Compound  Symmetry  System  Functional  Remark  Formation energy [eV per atom]
ThRh₂  Fd3̄m  -  r²SCAN  -  -0.79
Al₂B₂N₃Sb  P3m1  -  PBE+D3(BJ)  -  -0.53
HfMoO₅  I4mm  -  r²SCAN  doubtful: it includes the strain energy of another functional's geometry  -2.68
ZrTaC₂  R3̄m  -  vdW-DF2  -  -0.84
ordered HgS₀.₅Se₀.₅  P4/mmm  -  r2SCAN+SOC  doubtful: it includes the strain energy of another functional's geometry  -0.08
HfV2C2Si  P3m1  -  r²SCAN  doubtful: it includes the strain energy of another functional's geometry  -0.56
Y₂AlBN₄  Pm  -  GGA-PBE  doubtful: it includes the strain energy of another functional's geometry  -1.07
Ba₇CaHf₈O₂₄  Pm3̄m  -  LDA  doubtful: it includes the strain energy of another functional's geometry  -3.92
ordered Ni₂Ge₀.₅Si₀.₅  P6̄m2  -  BLYP  doubtful: it includes the strain energy of another functional's geometry  -0.12
Ta₂TiN₃  P6̄  -  TPSS  doubtful: it includes the strain energy of another functional's geometry  -1.32
CdSnS₂  P6̄m2  -  rev-vdW-DF2  -  -0.36
MgCu₅O₆  P3m1  -  GGA-PBE  -  -0.76
Cd2SeTe  P3m1  -  GGA-PBEsol  -  -0.45
NbTa3O8  P4/mmm  -  MACE-MPA-0 (machine-learned potential)  -  -2.52
Bi₂SSeTe  R3m  R3m chemical order, 50% hetero-pairs  revPBE+D3(BJ)  doubtful: it includes the strain energy of another functional's geometry  -0.41
Ag₈S  F4̄3m  -  GGA-PBEsol  -  0.31
PbBi₂TiO₆  Pmm2  -  TPSS  doubtful: it includes the strain energy of another functional's geometry  -1.65
Ta3SiGe4  P-43m  -  r2SCAN+SOC  -  0.85
niobium diselenide  I4₁/amd  -  r²SCAN  doubtful: it includes the strain energy of another functional's geometry  -0.73
ZrNbN₂  P4/mmm  -  r²SCAN  doubtful: it includes the strain energy of another functional's geometry  -1.49
In2GaPAs2  Cm  -  GGA-PBEsol  -  -0.23
tungsten trisulfide  P4/mbm  -  GGA-PBEsol  -  -0.16
MgAl₂S₂Se₂  I4₁md  -  PET-OMAD-S (machine-learned potential)  -  -1.08
ZrYAg₆  R3̄m  -  GGA-PBEsol  -  -0.12